Calculated properties

transition-state theory on optB88-vdW//r²SCAN+rVV10 gives the reaction Mn(iPr-amd)2 → Mn(iPr-amd)* + iPr-amd* (Mn(iPr-amd)2 = bis(N,N'-diisopropylacetamidinato)manganese) at a full inhibitor layer of aniline (bound by aniline → C6H6N* + ½ H2; 4.5 per nm²) on bare TiN(100) slab (supercell area 1.78 nm², p_gas = 10 Pa) (remark: not checked against measurements; a structure isn't fully relaxed; a surface atom is drawn up, over an unknown barrier; from a constrained structure, not a true saddle; with estimated vibrations) a log10 of the first-order rate constant for reaction of the adsorbed species, in s⁻¹, at 250 °C of -59.4.
transition-state theory on rev-vdW-DF2//r²SCAN+rVV10 gives the reaction Ru(EtCp)* + H2 → RuH* + EtCpH on amorphous MoO3 with 4.1 OH per nm² (a model of molybdenum's native oxide), carrying the product of O-H* + Ru(EtCp)(dmpd) → O-Ru(EtCp)* + Hdmpd (supercell area 1.46 nm², p_gas = 10 Pa) (remark: not checked against measurements; from a constrained structure, not a true saddle; one patch of a glass that a learned potential made; the precursor's own reaction is doubtful; with estimated vibrations) a log10 of the first-order rate constant for reaction of the adsorbed species, in s⁻¹, at 250 °C of 1.1.